bare θ-TaN(0001), ending in Ta, ordered monolayer of the phosphonic acid C8H19O3P (R-PO(OH)2 → RPO3H* + ½ H2, R = octyl), 3.84 molecules per nm², 2 per cell by rev-vdW-DF2 (remark: this kind of calculation missed its lab check; such tilts were far too large; a head's P has sunk onto the metal, so it's no plain phosphonate; a packing that reacted further is lower, so the layer may not last; a proton has passed between the heads, so the equation gives their average form) => average chain tilt angle with respect to the surface normal 47 deg
ZrO2(001) (monoclinic, clean surface), ordered monolayer of the carboxylic acid C9H18O2 (R-COOH → RCOO* + H*, R = octyl, H* on a surface anion), molecules packed at 2.48 per nm², 2 to a cell by rev-vdW-DF2 (remark: this kind of calculation missed its lab check; such tilts were far too large; includes a rearrangement of the surface) => average chain tilt angle with respect to the surface normal 62 deg